Calculated properties

At the DFT-PBEsol level, the (11-20) surface of Co3Ge2 [P-6m2] (5.8 Å film) shows a density of states within about 0.2 eV of the Fermi level of 1.109 states/eV per atom, a spin polarisation near the Fermi level of -47.15 % and a largest spin moment on one atom of 1.042 μB.
According to DFT-PBEsol, the (11-20) InO4ScZn surface [R3m] (d_slab = 3.4 Å) has an electron affinity of 3.7 eV.
At the DFT-PBE level, CdMnTe2 [Pmn2_1] (remark: not the ground state) shows a lowest optical phonon at the zone centre (negative if imaginary) of 30.02 cm⁻¹.
At the PBE+D3(BJ) level, a sheet of Mo3Se4 [R-3m] (1 layer) shows a calculated band gap of 0.0 eV. Experimentally, bulk Mo3Se4 (Chevrel phase, R-3) has a band gap of 0 eV (a metal, no gap).
According to revPBE, the (110) surface of MgLaAuAl [F-43m] (7.6 Å film) has a density of states within about 0.2 eV of the Fermi level of 0.752 states/eV per atom.
According to WC, a 2D sheet of Ga2SSe has an ionization potential of 6.0 eV.
According to rev-vdW-DF2, a 2D sheet of B2CTe [P3m1] (3 layers thick) (remark: doubtful: differences from other cells or methods may come from unequal k-meshes, smearings or other settings) has a density of states within about 0.2 eV of the Fermi level of 0.261 states/eV per atom.
At the DFT-PBEsol level, the (100) CoNiSi2Ti surface [I-4m2] (d_slab = 7.1 Å) shows a density of states within about 0.2 eV of the Fermi level of 0.852 states/eV per atom.
According to DFT-r2SCAN, Hg substituting for Al in In2Ga3AlAs6 [P3m1] (1 in 4) has a lattice constant a of 4.102 Å, a lattice constant c of 20.45 Å, a mean distance from the doped site to its 4 nearest neighbours of 2.616 Å and a change in volume per atom of 0.714 %.
At the DFT-PBEsol level, AlSc3 [P6_3/mmc] shows a formation energy of -0.3 eV per atom.
According to DFT-PBE, Cu2Cd Laves phase [P63/mmc] has a density of states within about 0.4 eV of the Fermi level of 0.356 states/eV per atom.
At the DFT-r2SCAN level, Hg(Al) (site 2 of 2) in Al2InS6Sc [R3] (x_Hg = 12.5%) shows a lattice constant a of 6.342 Å, a lattice constant c of 17.05 Å, a mean distance from the doped site to its 6 nearest neighbours of 2.670 Å and a change in volume per atom of 1.993 %.
According to PET-OMat-S+D3(BJ) (machine-learned potential), Bi2Sb2SeTe5 [Pm] has a bulk modulus of 33 GPa.
At the DFT-r2SCAN level, Hf(Zr) in CNTiZr [R3m] (on 1 of 7 sublattice sites) shows a lattice constant a of 3.166 Å, a lattice constant c of 15.48 Å, a mean distance from the doped site to its 6 nearest neighbours of 2.258 Å and a change in volume per atom of -0.343 %.
At the DFT-PBEsol level, the (100) surface of Al2NP [P-4m2] (16.0 Å film) (remark: doubtful: it includes the strain energy of another functional's geometry) shows a surface energy of 0.9 J/m².
According to DFT-PBEsol, the (110) AlPdScZn surface [F-43m] (d_slab = 6.8 Å) has a work function of 4.1 eV.
According to HSE06@PBE, the (110) 3C-aluminium nitride surface (d_slab = 9.3 Å) has a calculated band gap of 3.9 eV. As measured, bulk AlN (zinc blende, F-43m) has a band gap of 5.34 eV (indirect).
According to DFT-PBE, Au4Cu [C2/m] has a lattice constant a of 9.865 Å, a lattice constant b of 2.927 Å, a lattice constant c of 7.146 Å, a density of 16.79 g/cm³, a mean distance to the nearest neighbour of 2.726 Å and a β of the conventional cell of 125.3 °.
According to DFT-PBE, the (001) surface of Rh [Fm-3m] (17.2 Å film) has a surface energy of 2.4 J/m².
According to PBEsol+D3(BJ), a 2D sheet of InSbSe3 [R3m] (2 layers thick) has a cleavage energy of 0.7 J/m².
At the MACE-MPA-0 (machine-learned potential) level, NiPtTe2 [R3m] shows an elastic constant C44 of 9.60 GPa, a Poisson's ratio (Hill average) of 0.383, a longitudinal speed of sound in a polycrystal of 2.423 km/s, a transverse speed of sound in a polycrystal of 1.056 km/s and an elastic Debye temperature of 125.9 K.
According to vdW-DF-cx, a 2D sheet of Bi2S6SbY [Cm] (1 layer thick) has a cleavage energy of 0.3 J/m².
According to DFT-r2SCAN, LiCuS [P42/mmc] has a bulk modulus of 72 GPa.
According to RPBE, Ga(Sn) (next to 1 C) in CGeSn2 [Cm] (on 1 of 18 sublattice sites) (remark: doubtful: it includes the strain energy of another functional's geometry) has a substitution energy of -0.6 eV.